Simulation summary

Within DFT-HSE06, LiBiCl₄ (#65) is found to have a calculated E_g of 3.34 eV.

Within DFT-r2SCAN, Sc₃HgN (#221) is found to have a bulk modulus K of 121 GPa.

SrMg5P4 (P-3m1) was studied in r2SCAN+rVV10, where its formation enthalpy equals -0.96 eV/atom.

the (2 0 1) Cs₂Pb₂O₃ surface (#199) was studied in r2SCAN+rVV10, where its surface energy σ equals 0.51 J/m2.